- cubic perovskite GeO₃Pb: GGA-PBE net magnetization 0.00 μ_B/atom
- tetragonal FLuO (space group P4/nmm, No. 129): vdW-DF-cx ΔHf -3.81 eV per atom
- Ac2CdTe4 (space group Fd-3m): r2SCAN+rVV10 ΔHf -1.38 eV per atom
- Sr2NiIrO6 (space group R-3): r2SCAN+U net magnetization 0.00 μ_B/atom
- orthorhombic K₃O₃Ru (space group Cmcm, No. 63): r²SCAN mean atomic volume 19.7 Å3/atom
- tetragonal HLi₄N (space group I4₁/a, No. 88): GGA-PBE net magnetization 0.00 μ_B/atom
- trigonal S₆Ti₂Zr (space group P3̄1m, No. 162), start: r²SCAN: GW (G0W0@r2SCAN) calculated band gap Eg 1.09 eV
- tetragonal FeSe₄Zn₃ (space group P4̄m2, No. 115): r²SCAN crystal density 5.19 g/cm3, decomposition energy ΔEd (compound minus competing phases) 33 meV/atom, cohesive energy 3.11 eV per atom
- Mn5Se2S3 (space group R-3m): r2SCAN+rVV10 ΔHf -1.02 eV per atom
- Ca2Ni3Ge2Si2 (space group Cmcm): r²SCAN ΔHf -0.58 eV per atom
- rhombohedral AgLuSe₂ (space group R3m, No. 160): HSE06 calculated band gap Eg 1.73 eV
- orthorhombic CrMn₃Se₄ (space group Pmn2₁, No. 31): r²SCAN maximum on-site magnetic moment 4.25 μ_B, μ_0M_s 0.06 T, E(lowest non-FM order) − E(FM) -79 meV per magnetic atom